First-principles data

crystal	space group	system	theory	result
Ti4P3	I-43d	Se substituting for P, 1 in 12	r2SCAN meta-GGA	electronic DOS in a window of about ±0.4 eV centered on the Fermi energy 0.692 states/eV per atom
W2Mo9	C2/m	-	r2SCAN meta-GGA	electronic DOS in a window of about ±0.4 eV centered on the Fermi energy 0.571 states/eV per atom
As1 Bi1 Ga2 Sn4	I-4	-	DFT-LDA	electronic DOS in a window of about ±0.4 eV centered on the Fermi energy 0.157 states/eV per atom
As1 Ti3	I-4	Ge_As, doped with 25% germanium	DFT-LDA	electronic DOS in a window of about ±0.4 eV centered on the Fermi energy 0.999 states/eV per atom
Ge3 Sr1	I4/mmm	Ga_Ge (site 2 of 2), sublattice concentration 1/24	DFT (PBEsol)	electronic DOS in a window of about ±0.4 eV centered on the Fermi energy 0.405 states/eV per atom
Mn4 Mo1 V1	F-43m	-	HSE06 hybrid DFT	electronic DOS in a window of about ±0.4 eV centered on the Fermi energy 0.772 states/eV per atom
Au3 Sc3 Sn1 Zn2	Amm2	-	r2SCAN+D3(BJ)+SOC	electronic DOS in a window of about ±0.4 eV centered on the Fermi energy 0.409 states/eV per atom
Ir1 Nb2 Pd1 Si2	Pmc21	-	DFT (PBEsol)	electronic DOS in a window of about ±0.4 eV centered on the Fermi energy 0.498 states/eV per atom; GH 115.6 GPa; isotropic Young's modulus in the Voigt–Reuss–Hill (VRH) scheme 298.4 GPa; Poisson's ratio νH in the Hill approximation 0.291; polycrystalline longitudinal elastic wave velocity vl 6.208 km s⁻¹; speed of sound (shear waves, polycrystal) 3.369 km s⁻¹
Hg1 In4 Se3	Pmn21	-	DFT-LDA	electronic DOS in a window of about ±0.4 eV centered on the Fermi energy 0.096 states/eV per atom
Mo2 Ta3 W3	Amm2	substitutional vanadium impurity at the Ta site (next to 2 Mo, 2 Ta and 4 W), sublattice concentration 1/12	HSE06 hybrid DFT	electronic DOS in a window of about ±0.4 eV centered on the Fermi energy 0.516 states/eV per atom
Ga3 Ir2 Sc3	P31m	La_Sc, sublattice concentration 1/9	HSE06 hybrid DFT	electronic DOS in a window of about ±0.4 eV centered on the Fermi energy 0.388 states/eV per atom
C8 Ge1 Si1 Ti4 W2	Cm	-	OFR2	electronic DOS in a window of about ±0.4 eV centered on the Fermi energy 0.308 states/eV per atom
Mo2Co2Ni3Si8	R3m	Ge substituting for Si (site 6 of 8), 1 in 24	r2SCAN+SOC	electronic DOS in a window of about ±0.4 eV centered on the Fermi energy 0.432 states/eV per atom
Co1 Nb3 Ru5 Ta1	Cm	-	HSE06 hybrid DFT	electronic DOS in a window of about ±0.4 eV centered on the Fermi energy 0.323 states/eV per atom
Al1 Cu1 Rh2	Fm-3m	-	r2SCAN meta-GGA	electronic DOS in a window of about ±0.4 eV centered on the Fermi energy 0.911 states/eV per atom
Mo2 N6 Ta1 W3	P3m1	-	DFT-LDA	electronic DOS in a window of about ±0.4 eV centered on the Fermi energy 0.665 states/eV per atom
C4 O1 Zr8	P-4m2	Vac_C^{0} (site 3 of 3), 26 atoms per supercell	r2SCAN meta-GGA	electronic DOS in a window of about ±0.4 eV centered on the Fermi energy 0.562 states/eV per atom
Ba2 Pd4 Sn3 Sr1	P-4m2	-	r2SCAN meta-GGA	electronic DOS in a window of about ±0.4 eV centered on the Fermi energy 0.571 states/eV per atom
Ag1 Zn5	P-62m	B_i^{0}, 36 atoms per supercell	DFT-LDA	electronic DOS in a window of about ±0.4 eV centered on the Fermi energy 0.225 states/eV per atom
hcp Ag	P63/mmc	Fe substituting for Ag, 1 in 36	HSE06 hybrid DFT	electronic DOS in a window of about ±0.4 eV centered on the Fermi energy 0.238 states/eV per atom; near-EF spin polarization -5.33 %; largest local spin magnetic moment μ_spin 3.728 μ_B
Ga1 Ge2 Mg1 Sr1	I-4m2	-	r2SCAN+rVV10	electronic DOS in a window of about ±0.4 eV centered on the Fermi energy 0.309 states/eV per atom
N1 Ti2 Zn1	P63/mmc	-	r2SCAN+D3(BJ)-ATM	electronic DOS in a window of about ±0.4 eV centered on the Fermi energy 0.495 states/eV per atom
Hf3Cu4Si2	P-62m	Co substituting for Cu (12-fold site), 1 in 12	vdW-DF2	electronic DOS in a window of about ±0.4 eV centered on the Fermi energy 0.399 states/eV per atom
La4Co2Sn5	C2/m	-	SCAN+rVV10	electronic DOS in a window of about ±0.4 eV centered on the Fermi energy 0.701 states/eV per atom
Ca1 Ni3 Si2	P6/mmm	Sr_Ca, sublattice concentration 1/6	HSE06 hybrid DFT	electronic DOS in a window of about ±0.4 eV centered on the Fermi energy 0.418 states/eV per atom
Ni3 Pt2	Pm	-	HISS	electronic DOS in a window of about ±0.4 eV centered on the Fermi energy 0.251 states/eV per atom; near-EF spin polarization -15.45 %; largest local spin magnetic moment μ_spin 1.335 μ_B
As1 N1 V3	Cmcm	C_N, sublattice concentration 1/6	DFT (PBEsol)	electronic DOS in a window of about ±0.4 eV centered on the Fermi energy 0.891 states/eV per atom
Hf5Zr2C3N4	Cm	Se substituting for N (site 3 of 4), 1 in 12	r2SCAN meta-GGA	electronic DOS in a window of about ±0.4 eV centered on the Fermi energy 0.245 states/eV per atom
Au1 Ru1 Ti2	P4/mmm	-	HISS	electronic DOS in a window of about ±0.4 eV centered on the Fermi energy 0.638 states/eV per atom
C2 N3 Nb3 V2	P3m1	Va_N^{0} (next to 6 Nb), 40 atoms per supercell	HISS	electronic DOS in a window of about ±0.4 eV centered on the Fermi energy 0.362 states/eV per atom
Mg2 Pd3 Sn3	P63/mcm	-	BLYP	electronic DOS in a window of about ±0.4 eV centered on the Fermi energy 0.338 states/eV per atom
Cu1 O2 S1 Sr2	Immm	-	DFT (PBEsol)	electronic DOS in a window of about ±0.4 eV centered on the Fermi energy 0.144 states/eV per atom